Simulation summary

tetragonal CaNbRh$_{2}$ (No. 123), (110) facet, 4.4 Å film by r2SCAN+D3(BJ) → electronic density of states near the Fermi level (within about 0.2 eV) 0.773 states/eV per atom
Zr5Mo (P4/mmm), (110) surface, 9.3 Å film by v2-sregTM → electronic density of states near the Fermi level (within about 0.2 eV) 1.288 states/eV per atom
Zr2AlC (R-3m), (11-20) surface, 6.6 Å film by r2SCAN → electronic density of states near the Fermi level (within about 0.2 eV) 0.729 states/eV per atom
Co2PtNi2, (001) film, about 8 Å thick ({110} on the underlying tetragonal axes), with Mn for the outermost Co by PBEsol → electronic density of states near the Fermi level (within about 0.2 eV) 1.082 states/eV per atom, DOS spin polarization near E$_{F}$ -40.69 %, maximum site-projected spin moment 3.884 μ_B
tetragonal LaPdBi$_{2}$ (No. 129), (100) facet, 9.3 Å film by PBEsol → electronic density of states near the Fermi level (within about 0.2 eV) 0.614 states/eV per atom
orthorhombic Pt$_{5}$In (No. 65), (010) facet, 6.0 Å film by r2SCAN-L (remark: doubtful) → electronic density of states near the Fermi level (within about 0.2 eV) 0.888 states/eV per atom
rhombohedral Ti$_{2}$GaC (No. 166), (11-20) facet, 4.6 Å film by LDA → electronic density of states near the Fermi level (within about 0.2 eV) 0.789 states/eV per atom
orthorhombic Ti$_{3}$MoPt (No. 63), (110) facet, 8.5 Å film by HSE06 → electronic density of states near the Fermi level (within about 0.2 eV) 0.557 states/eV per atom